1. intermetallic Ni3Pt2 (R-3m, No. 166): r²SCAN mean imaginary dielectric constant ε₂ due to interband transitions at wavelengths of 800 to 2500 nm 53
2. C15 PuRh2: r²SCAN mean imaginary dielectric constant ε₂ due to interband transitions at wavelengths of 800 to 2500 nm 64